DFT results

With rev-vdW-DF2, we obtain for the point defect Bi_{Sn} in SnPtS4 (space group P-3m1) (+2% biaxial strain in the (0001) plane, 1/4 doping) (remark: doubtful: it includes the strain energy of another functional's geometry) a substitutional energy of 1.24 eV.
With MACE-MPA-0 (machine-learned potential), we obtain for the point defect Cd_{Ag} in AgCuGa2Se4 (space group I-4) (1 out of 4) a substitutional energy of -0.43 eV.
With r2SCAN meta-GGA, we obtain for the point defect F_{O} (next to 2 Ge and 1 Si) in GeSiO4 (space group Cmmm) (1 out of 16) a substitutional energy of 2.76 eV.
With DFT (PBE), we obtain for the point defect Cd_{Sn} in La3Sn (space group Pm-3m) (1 out of 8) a substitutional energy of 1.26 eV.
Calculations on the point defect O_{N} (site 4 of 8) in GeSi2N4 (space group Pm) (1 out of 16) with DFT (PBE) yield a substitutional energy of 0.02 eV.
Calculations on the point defect Ge_{Bi} (next to 1 Se and 5 Te) in BiSbSeTe2 (space group P1) (1 out of 6) with PBE+D3 (remark: doubtful: it includes the strain energy of another functional's geometry) yield a substitutional energy of 0.52 eV.
Calculations on the point defect C_{N} in Re2N (space group P63/mmc) (1 out of 8) with DFT (PBE) (remark: doubtful: it includes the strain energy of another functional's geometry) yield a substitutional energy of -0.35 eV.
Calculations on the point defect Ba_{Sr} in SrCaTi2O6 (space group I-42m) (1 out of 4) with PET-OMat-S (machine-learned potential) yield a substitutional energy of 0.68 eV.